With PBEsol, we obtain for the (100) surface plane of zirconia [#137] (film thickness 9.0 Å) a theoretical electronic band gap of 3.02 eV. Experiment gives bulk ZrO2 (tetragonal, P42/nmc) a band gap of 5.8 eV. Calculations on MnBi2Te4 [#166] with LAK yield a magnetization M of 0.71 μB per atom. With PBE+D3(BJ), we obtain for Cs4Si2As3P [#8] a CBM effective mass of 0.56 m₀. Calculations on the (010) surface plane of InGa2Al2As5 [#8] (film thickness 4.1 Å) with PBE+D3(BJ) yield an E_vac − E_CBM of 3.63 eV.